DFT results

Calculations on ThFe$_5$ [P6/mmm] with phonons alone in PBEsol, with the spins held in order, at 300 K yield an electron mean free path due to electron-phonon scattering at room temperature of 3.9 nm and a resistivity due to electron-phonon scattering at room temperature of 29.83 micro-ohm cm. With r2SCAN with the coupling to phonons, we obtain for Mg$_8$In [I4/mmm] a γ (r2SCAN, with SOC correction if any) of 10.12 mJ/(mol K²). Calculations on Fe6CoSi [R-3m] with r2SCAN meta-GGA yield a shear modulus of elasticity of 91 GPa and a Young modulus of 235 GPa. With r2SCAN meta-GGA, we obtain for ZnBe$_3$Te$_4$ [I$\bar{4}$2m] a volume per atom of 24.0 Å^3/atom. With r2SCAN meta-GGA, we obtain for ScCo (211) [Pm$\bar{3}$m] a vacuum work function of 3.37 eV. With DD-r2SCANH with spin-orbit coupling, we obtain for CaMg$_2$As$_2$ [P$\bar{3}$m1] a theoretical VBM–CBM gap of 2.19 eV. Calculations on Li$_3$BiO$_4$ [Pnma] with r2SCAN meta-GGA yield a formation energy per atom of -1.62 eV/atom. With r2SCAN meta-GGA, we obtain for Ni$_2$ScO$_4$ [I4$_1$/a] a largest local moment of 0.44 μ_B, a J$_s$ of 0.00 T and a FM stabilisation energy against the most favourable competing order of -5 meV per magnetic atom. Calculations on ZrAuIn [F$\bar{4}$3m] with r2SCAN meta-GGA yield a formation energy per atom of -0.62 eV/atom. Calculations on TiNbTc$_2$ [Fm$\bar{3}$m] with r2SCAN meta-GGA yield a mass per unit volume of 9.08 g/cm^3, a signed distance to the hull of all other phases (positive above) of -9 meV/atom, an atomisation energy per atom of 6.43 eV/atom and a D(E$_F$) of 0.77 per eV per atom. Calculations on Cu$_3$Mo$_2$O$_9$ [Pnma] with Boltzmann equation in r2SCAN+U yield a mode-averaged phonon linewidth normalized by frequency at room temperature in r2SCAN with a Hubbard U correction of 12.6 %. With r2SCAN+rVV10, we obtain for the (20-1) surface of Ba8Bi4O3 [C2] a surface energy σ of 0.57 J/m^2. Calculations on CsCd2I5 [P21/m] with r2SCAN+rVV10 yield a volume per atom of 43.0 Å^3/atom. With r2SCAN meta-GGA, we obtain for LaYO$_3$ [P3m1] a magnetic moment of 0.00 μB per atom. With HSE06+D3, we obtain for 4H-SnS$_2$ a magnetic moment of 0.00 μB per atom. With HSE06 hybrid DFT, we obtain for Cu$_2$ZnSiSe$_2$S$_2$ [Pc] a theoretical minimum vertical gap between the valence and conduction bands of 2.52 eV, a mass per unit volume of 4.61 g/cm^3 and a signed distance to the hull of all other phases (positive above) of 2 meV/atom. With HSE06 hybrid DFT, we obtain for In$_4$Sb$_3$P [Pmm2] a theoretical minimum vertical gap between the valence and conduction bands of 0.27 eV. With HSE06 hybrid DFT, we obtain for BaAl$_2$Sb$_2$O$_7$ [R32] a theoretical minimum vertical gap between the valence and conduction bands of 4.73 eV. In experiments on CaBi2Nb2O9 (Cmc21), the band gap is 3.46 eV (orthorhombic). With HSE06 hybrid DFT, we obtain for CaBi2Nb2O9 [Cmc21] a theoretical minimum vertical gap between the valence and conduction bands of 4.03 eV. With r2SCAN meta-GGA, we obtain for the (111) surface of HfMo2 [Fd-3m] a surface energy σ of 3.02 J/m^2. With r2SCAN meta-GGA, we obtain for MnPd$_3$Ge$_2$ [Pnma] an incompressibility of 141 GPa. Calculations on La$_2$Sc$_2$Si$_2$O [I4/mmm] (gap: HSE06) with PBEsol, with independent particles yield an absorber thickness for OD = 3 at λ = 193 nm of 46 nm, a thin-film refractive index (n) at λ = 193 nm of 1.39 and an extinction coefficient k of the film at 193 nm of 2.36. With r2SCAN meta-GGA, we obtain for rock-salt YC (211) a surface energy σ of 2.06 J/m^2. With G0W0@r2SCAN, we obtain for B2 ScCu a τ$_e$ at 2 eV (G₀W₀) of 3.6 fs, an inelastic mean free path of electrons at 2 eV from one-shot GW of 1.3 nm, an inelastic mean free path of electrons at 5 eV from one-shot GW of 0.3 nm, an inelastic lifetime τ of 2 eV holes in the G0W0 approximation of 4.2 fs and a hot-hole inelastic mean free path λ$_h$ at 2 eV from one-shot GW of 1.9 nm.